Simulation summary

HSE06 predicts that diffusion of interstitial W in gallium antimonide in F4̄3m, No. 216 (zinc-blende, neutral) (remark: At the highest saddle the closed shell isn't the lowest electronic state; If the spin changes on the way, to 2 unpaired electrons, the barrier in r2SCAN in the smaller cell could be as low as 1.24 eV; In r2SCAN, in the smaller cell, this record's own spin lies at only 1.50 eV at the highest saddle of the path with 2 unpaired electrons; If the spin changes on the way, to 4 unpaired electrons, the barrier in HSE06 could be as low as 1.10 eV) has a migration barrier (in all three dimensions) of 1.88 eV.
r2SCAN+rVV10 gives LiSbSr (101) in Pnma, No. 62 (top layer Sb, then 2 Sr, from the bulk band edges) an electron affinity of 2.15 eV.